Simulation summary

We ran r2SCAN with spin–orbit coupling on electron carriers in CuPbSm (space group P63mc) (remark: The undoped crystal's own electrons and holes change the coefficient by 10 μV/K or more up to 10²¹ per cm³ at 300 K, up to 10²¹ at 600 K and up to 10²¹ at 900 K, and the second set's often at heavier doping and lower temperature too. Those values hang on the overlap, and on giving electrons and holes the same relaxation time. r2SCAN can close a real gap. In the DFT code and without spin-orbit coupling, HSE06 gives these bands no gap) and found that its Seebeck coefficient S at T = 900 K and doping concentration 1e+18 cm⁻³ is -36 uV/K, its Seebeck coefficient S at T = 900 K and doping concentration 1e+19 cm⁻³ is -36 uV/K, its Seebeck coefficient S at T = 900 K and doping concentration 1e+20 cm⁻³ is -39 uV/K and its Seebeck coefficient S at T = 900 K and doping concentration 1e+21 cm⁻³ is -50 uV/K.
We ran HSE06 with spin–orbit coupling on electrons in Bi2MgS4 (space group C2/m) and found that its Seebeck coefficient S at T = 900 K and doping concentration 1e+18 cm⁻³ is -645 uV/K, its Seebeck coefficient S at T = 900 K and doping concentration 1e+19 cm⁻³ is -446 uV/K, its Seebeck coefficient S at T = 900 K and doping concentration 1e+20 cm⁻³ is -249 uV/K and its Seebeck coefficient S at T = 900 K and doping concentration 1e+21 cm⁻³ is -76 uV/K.
When p-type conduction in indium(II) selenide (InSe) (space group I4/mmm) is calculated with r2SCAN with spin–orbit coupling (remark: The undoped crystal's own electrons and holes change the coefficient by 10 μV/K or more up to 10²⁰ per cm³ at 300 K, up to 10²⁰ at 600 K and up to 10²⁰ at 900 K, and the second set's often at heavier doping and lower temperature too. Those values, of which some even have their sign reversed, hang on the overlap, and on giving electrons and holes the same relaxation time. r2SCAN can close a real gap. HSE06 gives these bands a gap of 0.13 eV), the Seebeck coefficient S at T = 900 K and doping concentration 1e+18 cm⁻³ is -26 uV/K, the Seebeck coefficient S at T = 900 K and doping concentration 1e+19 cm⁻³ is -22 uV/K, the Seebeck coefficient S at T = 900 K and doping concentration 1e+20 cm⁻³ is 26 uV/K and the Seebeck coefficient S at T = 900 K and doping concentration 1e+21 cm⁻³ is 102 uV/K.
We ran HSE06 with spin–orbit coupling on electrons in LaAuO3 (space group Pbcm) and found that its Seebeck coefficient S at T = 900 K and doping concentration 1e+18 cm⁻³ is -797 uV/K, its Seebeck coefficient S at T = 900 K and doping concentration 1e+19 cm⁻³ is -599 uV/K, its Seebeck coefficient S at T = 900 K and doping concentration 1e+20 cm⁻³ is -401 uV/K and its Seebeck coefficient S at T = 900 K and doping concentration 1e+21 cm⁻³ is -211 uV/K.
When electron carriers in lithium perchlorate (LiClO4) (space group Pnma) is calculated with HSE06 with spin–orbit coupling, the Seebeck coefficient S at T = 900 K and doping concentration 1e+18 cm⁻³ is -610 uV/K, the Seebeck coefficient S at T = 900 K and doping concentration 1e+19 cm⁻³ is -412 uV/K, the Seebeck coefficient S at T = 900 K and doping concentration 1e+20 cm⁻³ is -222 uV/K and the Seebeck coefficient S at T = 900 K and doping concentration 1e+21 cm⁻³ is -81 uV/K.
We ran r2SCAN with spin–orbit coupling on p-type conduction in B6Ge2O16Sr3 (space group P-1) (remark: The holes are so heavy that they may hop rather than move in bands, which the calculation assumes) and found that its Seebeck coefficient S at T = 900 K and doping concentration 1e+18 cm⁻³ is 831 uV/K, its Seebeck coefficient S at T = 900 K and doping concentration 1e+19 cm⁻³ is 632 uV/K, its Seebeck coefficient S at T = 900 K and doping concentration 1e+20 cm⁻³ is 434 uV/K and its Seebeck coefficient S at T = 900 K and doping concentration 1e+21 cm⁻³ is 235 uV/K.
We ran r2SCAN with spin–orbit coupling on electrons in Ca3Ga3TaSi2O14 (space group P321) and found that its Seebeck coefficient S at T = 900 K and doping concentration 1e+18 cm⁻³ is -672 uV/K, its Seebeck coefficient S at T = 900 K and doping concentration 1e+19 cm⁻³ is -474 uV/K, its Seebeck coefficient S at T = 900 K and doping concentration 1e+20 cm⁻³ is -281 uV/K and its Seebeck coefficient S at T = 900 K and doping concentration 1e+21 cm⁻³ is -105 uV/K.
We ran HSE06 with spin–orbit coupling on electron carriers in orthorhombic silicon(IV) sulfide (space group Ibam) and found that its Seebeck coefficient S at T = 900 K and doping concentration 1e+18 cm⁻³ is -675 uV/K, its Seebeck coefficient S at T = 900 K and doping concentration 1e+19 cm⁻³ is -477 uV/K, its Seebeck coefficient S at T = 900 K and doping concentration 1e+20 cm⁻³ is -281 uV/K and its Seebeck coefficient S at T = 900 K and doping concentration 1e+21 cm⁻³ is -110 uV/K.
We ran r2SCAN with spin–orbit coupling on p-type conduction in GeO6Se2 (space group P21/c) (remark: The holes are so heavy that they may hop rather than move in bands, which the calculation assumes) and found that its Seebeck coefficient S at T = 900 K and doping concentration 1e+18 cm⁻³ is 870 uV/K, its Seebeck coefficient S at T = 900 K and doping concentration 1e+19 cm⁻³ is 672 uV/K, its Seebeck coefficient S at T = 900 K and doping concentration 1e+20 cm⁻³ is 473 uV/K and its Seebeck coefficient S at T = 900 K and doping concentration 1e+21 cm⁻³ is 276 uV/K.
We ran HSE06 with spin–orbit coupling on electron carriers in O4PbZr (space group I41md) and found that its Seebeck coefficient S at T = 900 K and doping concentration 1e+18 cm⁻³ is -485 uV/K, its Seebeck coefficient S at T = 900 K and doping concentration 1e+19 cm⁻³ is -290 uV/K and its Seebeck coefficient S at T = 900 K and doping concentration 1e+20 cm⁻³ is -120 uV/K.
When electron carriers in NASICON-type magnesium titanium phosphate is calculated with HSE06 with spin–orbit coupling (remark: The electrons are so heavy that they may hop rather than move in bands, which the calculation assumes), the Seebeck coefficient S at T = 900 K and doping concentration 1e+18 cm⁻³ is -855 uV/K, the Seebeck coefficient S at T = 900 K and doping concentration 1e+19 cm⁻³ is -657 uV/K, the Seebeck coefficient S at T = 900 K and doping concentration 1e+20 cm⁻³ is -458 uV/K and the Seebeck coefficient S at T = 900 K and doping concentration 1e+21 cm⁻³ is -260 uV/K.
We ran r2SCAN with spin–orbit coupling on p-type conduction in Ag3S3Y (space group R-3) and found that its Seebeck coefficient S at T = 900 K and doping concentration 1e+18 cm⁻³ is 754 uV/K, its Seebeck coefficient S at T = 900 K and doping concentration 1e+19 cm⁻³ is 555 uV/K, its Seebeck coefficient S at T = 900 K and doping concentration 1e+20 cm⁻³ is 358 uV/K and its Seebeck coefficient S at T = 900 K and doping concentration 1e+21 cm⁻³ is 167 uV/K.
When electrons in TlPd3O4 (space group Fm-3m) is calculated with HSE06 with spin–orbit coupling, the Seebeck coefficient S at T = 900 K and doping concentration 1e+18 cm⁻³ is -581 uV/K, the Seebeck coefficient S at T = 900 K and doping concentration 1e+19 cm⁻³ is -384 uV/K, the Seebeck coefficient S at T = 900 K and doping concentration 1e+20 cm⁻³ is -197 uV/K and the Seebeck coefficient S at T = 900 K and doping concentration 1e+21 cm⁻³ is -69 uV/K.
We ran r2SCAN with spin–orbit coupling on electrons in NH4Be2(BO3)F2 (space group R3) and found that its Seebeck coefficient S at T = 900 K and doping concentration 1e+18 cm⁻³ is -566 uV/K, its Seebeck coefficient S at T = 900 K and doping concentration 1e+19 cm⁻³ is -368 uV/K and its Seebeck coefficient S at T = 900 K and doping concentration 1e+20 cm⁻³ is -182 uV/K.
When p-type conduction in BeMgSe2 (space group I-42d) is calculated with HSE06 with spin–orbit coupling, the Seebeck coefficient S at T = 900 K and doping concentration 1e+18 cm⁻³ is 706 uV/K, the Seebeck coefficient S at T = 900 K and doping concentration 1e+19 cm⁻³ is 508 uV/K, the Seebeck coefficient S at T = 900 K and doping concentration 1e+20 cm⁻³ is 314 uV/K and the Seebeck coefficient S at T = 900 K and doping concentration 1e+21 cm⁻³ is 144 uV/K.
When electron carriers in F3Sn (space group Fm-3m) is calculated with r2SCAN with spin–orbit coupling, the Seebeck coefficient S at T = 900 K and doping concentration 1e+18 cm⁻³ is -673 uV/K, the Seebeck coefficient S at T = 900 K and doping concentration 1e+19 cm⁻³ is -475 uV/K, the Seebeck coefficient S at T = 900 K and doping concentration 1e+20 cm⁻³ is -280 uV/K and the Seebeck coefficient S at T = 900 K and doping concentration 1e+21 cm⁻³ is -110 uV/K.
When p-type conduction in Ag2F6Sn (space group P42/mnm) is calculated with HSE06 with spin–orbit coupling (remark: The holes are so heavy that they may hop rather than move in bands, which the calculation assumes), the Seebeck coefficient S at T = 900 K and doping concentration 1e+18 cm⁻³ is 862 uV/K, the Seebeck coefficient S at T = 900 K and doping concentration 1e+19 cm⁻³ is 663 uV/K, the Seebeck coefficient S at T = 900 K and doping concentration 1e+20 cm⁻³ is 464 uV/K and the Seebeck coefficient S at T = 900 K and doping concentration 1e+21 cm⁻³ is 265 uV/K.
We ran r2SCAN with spin–orbit coupling on p-type conduction in BClN2Sr2 (space group Pnma) and found that its Seebeck coefficient S at T = 900 K and doping concentration 1e+18 cm⁻³ is 813 uV/K, its Seebeck coefficient S at T = 900 K and doping concentration 1e+19 cm⁻³ is 615 uV/K, its Seebeck coefficient S at T = 900 K and doping concentration 1e+20 cm⁻³ is 416 uV/K and its Seebeck coefficient S at T = 900 K and doping concentration 1e+21 cm⁻³ is 220 uV/K.
When p-type conduction in Bi2O4Zn (space group C2/m) is calculated with HSE06 with spin–orbit coupling, the Seebeck coefficient S at T = 900 K and doping concentration 1e+18 cm⁻³ is 699 uV/K, the Seebeck coefficient S at T = 900 K and doping concentration 1e+19 cm⁻³ is 501 uV/K, the Seebeck coefficient S at T = 900 K and doping concentration 1e+20 cm⁻³ is 310 uV/K and the Seebeck coefficient S at T = 900 K and doping concentration 1e+21 cm⁻³ is 160 uV/K.
When p-type conduction in bismuth oxysulphide (Bi2O2S) (space group P-3m1) is calculated with HSE06 with spin–orbit coupling, the Seebeck coefficient S at T = 900 K and doping concentration 1e+18 cm⁻³ is 766 uV/K, the Seebeck coefficient S at T = 900 K and doping concentration 1e+19 cm⁻³ is 568 uV/K, the Seebeck coefficient S at T = 900 K and doping concentration 1e+20 cm⁻³ is 371 uV/K and the Seebeck coefficient S at T = 900 K and doping concentration 1e+21 cm⁻³ is 185 uV/K.
We ran HSE06 with spin–orbit coupling on electron carriers in triclinic rubidium niobate (remark: The electrons are so heavy that they may hop rather than move in bands, which the calculation assumes) and found that its Seebeck coefficient S at T = 900 K and doping concentration 1e+18 cm⁻³ is -780 uV/K, its Seebeck coefficient S at T = 900 K and doping concentration 1e+19 cm⁻³ is -581 uV/K, its Seebeck coefficient S at T = 900 K and doping concentration 1e+20 cm⁻³ is -383 uV/K and its Seebeck coefficient S at T = 900 K and doping concentration 1e+21 cm⁻³ is -186 uV/K.
We ran r2SCAN with spin–orbit coupling on p-type conduction in AgFSeSn (space group P4/nmm) (remark: The undoped crystal's own electrons and holes change the coefficient by 10 μV/K or more up to 10¹⁸ per cm³ at 900 K, and the second set's often at heavier doping and lower temperature too. Those values hang on the gap, and on giving electrons and holes the same relaxation time. r2SCAN usually makes a gap too narrow. HSE06 gives these bands a gap of 1.60 eV) and found that its Seebeck coefficient S at T = 900 K and doping concentration 1e+18 cm⁻³ is 666 uV/K, its Seebeck coefficient S at T = 900 K and doping concentration 1e+19 cm⁻³ is 541 uV/K, its Seebeck coefficient S at T = 900 K and doping concentration 1e+20 cm⁻³ is 344 uV/K and its Seebeck coefficient S at T = 900 K and doping concentration 1e+21 cm⁻³ is 145 uV/K.
When electron carriers in Ag2MgSe4Ti (space group I-4) is calculated with r2SCAN with spin–orbit coupling (remark: The undoped crystal's own electrons and holes change the coefficient by 10 μV/K or more up to 10¹⁸ per cm³ at 900 K, and the second set's often at heavier doping and lower temperature too. Those values hang on the gap, and on giving electrons and holes the same relaxation time. r2SCAN usually makes a gap too narrow. HSE06 gives these bands a gap of 2.02 eV), the Seebeck coefficient S at T = 900 K and doping concentration 1e+18 cm⁻³ is -718 uV/K, the Seebeck coefficient S at T = 900 K and doping concentration 1e+19 cm⁻³ is -549 uV/K, the Seebeck coefficient S at T = 900 K and doping concentration 1e+20 cm⁻³ is -352 uV/K and the Seebeck coefficient S at T = 900 K and doping concentration 1e+21 cm⁻³ is -162 uV/K.
We ran r2SCAN with spin–orbit coupling on p-type conduction in calcium pyrovanadate (Ca2V2O7) (space group C2/m) and found that its Seebeck coefficient S at T = 900 K and doping concentration 1e+18 cm⁻³ is 862 uV/K, its Seebeck coefficient S at T = 900 K and doping concentration 1e+19 cm⁻³ is 663 uV/K, its Seebeck coefficient S at T = 900 K and doping concentration 1e+20 cm⁻³ is 465 uV/K and its Seebeck coefficient S at T = 900 K and doping concentration 1e+21 cm⁻³ is 268 uV/K.